DFT results

* Rb₂Tl₂Te₂Se [C2/m, No. 12]: r2SCAN+rVV10 interband ε2 (3 eV) 4.8, interband ε2 (5 eV) 7.5
* U₂SeS [R3̄m, No. 166]: r2SCAN meta-GGA interband ε2 (3 eV) 6.1, interband ε2 (5 eV) 5.0
* Sr₂Au₄Zn₃Al [P4̄m2, No. 115]: r2SCAN meta-GGA interband ε2 (3 eV) 6.5, interband ε2 (5 eV) 4.8
* Sr₂Ag₄InGe₃ [P4̄m2, No. 115]: r2SCAN meta-GGA interband ε2 (3 eV) 9.1, interband ε2 (5 eV) 5.3
* Pt₂AuGe₄ [R3̄m, No. 166]: r2SCAN meta-GGA interband ε2 (0.5 eV) 49, interband ε2 (0.75 eV) 60, interband ε2 (1 eV) 39, interband ε2 (1.25 eV) 37, interband ε2 (1.5 eV) 35, interband ε2 (2 eV) 18
* YMgZr2N [P4/mmm]: r2SCAN meta-GGA interband ε2 (0.5 eV) 11, interband ε2 (0.75 eV) 22, interband ε2 (1 eV) 25, interband ε2 (1.25 eV) 20, interband ε2 (1.5 eV) 20, interband ε2 (2 eV) 14
* CaScNi₂As₂ [P6₃/mmc, No. 194]: r2SCAN meta-GGA interband ε2 (0.5 eV) 11, interband ε2 (0.75 eV) 6.3, interband ε2 (1 eV) 8.8, interband ε2 (1.25 eV) 9.0, interband ε2 (1.5 eV) 10, interband ε2 (2 eV) 13
* Sc6Sn2Si [P-62m]: r2SCAN meta-GGA interband ε2 (3 eV) 11, interband ε2 (5 eV) 8.6